Calculated properties

crystal; symmetry; case; functional; remark; ²⁹Si principal hyperfine coupling constant (smallest in magnitude) [MHz]; intermediate-magnitude principal value of the ²⁹Si hyperfine tensor [MHz]; silicon-29 hyperfine interaction along the principal axis of strongest coupling [MHz]
diamond cubic Si; Fd-3m; Ag on Si's site, charge 0, spin 1/2, about Cs symmetry, nucleus: Si with 4 Si at 2.35 to 2.37 Å, 2.35 Å from the atom with the most spin, mean of 2 alike; DFT-HSE06; "not the lowest state that a search found; not HSE06's ground state; may be spin-contaminated; sensitive to the k-mesh; rough, as it's sensitive to the k-mesh; the isotropic part lacks core polarization"; 14.4; 15.6; 24.4